When the tantalum interstitial (Ta_i) in diamond cubic silicon (Fd-3m) (charge 0, spin 1/2, about C3v symmetry, nucleus: Si with 4 Si at 2.32 to 2.35 Å, 4.84 Å from the atom with the most spin) is calculated with r2SCAN on HSE06 geometries (remark: sensitive to the k-mesh; the isotropic part lacks core polarization), the ²⁹Si isotropic hyperfine coupling constant is -54.1 MHz and the b(²⁹Si) (A∥ = a + 2b) is -4.61 MHz.